First-principles data

| formula | case | functional | remark | electron binding energy of occupied level 1, numbered downward from the highest with degenerate levels taken together [eV] | electron binding energy of occupied level 2, numbered downward from the highest with degenerate levels taken together [eV] | electron binding energy of occupied level 3, numbered downward from the highest with degenerate levels taken together [eV] | electron binding energy of occupied level 4, numbered downward from the highest with degenerate levels taken together [eV] | electron binding energy of occupied level 5, numbered downward from the highest with degenerate levels taken together [eV] | electron binding energy of occupied level 6, numbered downward from the highest with degenerate levels taken together [eV] |
|---|---|---|---|---|---|---|---|---|---|
| gaseous Pt(OH)2 | name: dihydroxoplatinum | G0W0@ωB97X-D3(BJ)//ωB97X-D3(BJ) | not checked against measurements; a ground state's spin is unsure | 9.7 | 10.0 | 10.2 | 10.4 | 10.8 | 11.3 |